{"compound": "4H-SiC", "system": "Cu replacing Si, 4H polytype, charge +1, spin 1, on the hexagonal site of Si, about C1 symmetry", "method": "r2SCAN on HSE06 geometries", "integrated spin density summed over all C sites [electrons]": 1.44, "integrated spin density summed over all Cu sites [electrons]": 0.45, "integrated spin density summed over all Si sites [electrons]": 0.11}